DFT results

1. ScTi2InN (P4/mmm): DFT-HSE06 theoretical band-gap energy 0.00 eV
2. WPdNi4 (F-43m): DFT-r2SCAN N(E) within ~0.2 eV of E_F 0.783 states/eV per atom
3. BaSrO2 (P4/mmm): r2SCAN+D3(BJ)-ATM mean atomic volume 19.2 Å³ per atom
4. CuO (P4_2/mmc, tetragonal), +1.2% uniaxial strain along [001]: SCAN N(E) within ~0.2 eV of E_F 0.541 states/eV per atom, mean Fermi speed 3.063 10⁵ m/s